Computed values

Within r2SCAN+rVV10, the reaction SiH2I2(g) → SiH2I* + I* (dissociative adsorption) at two neighbouring rebonded atoms at a step's foot (bare Si and bare Si) on stepped Si(001)-(2×1) with rebonded SB steps, H-terminated except at the reaction site (surface supercell of 4.73 nm²) (remark: not checked against measurements) is found to have an adsorption energy before reaction (negative if bound) of -0.60 eV and a reaction energy relative to the separated reactants of -2.84 eV. The etch step (*O)3SiF + H2S(g) → (*O)2SiF(SH) + *OH (H2S breaking the Si-O back bond) on α-cristobalite SiO<sub>2</sub> cut along the (101) plane and hydroxylated to 4.9 Q³ Si–OH groups per nm² (in-plane cell area of 1.63 nm²) was studied in RPBE//r2SCAN+rVV10 (remark: not checked against measurements), where its reactant adsorption energy (negative if bound) equals -0.18 eV, its reaction energy from separated reactants to product equals 1.67 eV and its reaction energy E<sub>rxn</sub> of product formation at the best site located, referenced to infinitely separated reactants equals 0.87 eV.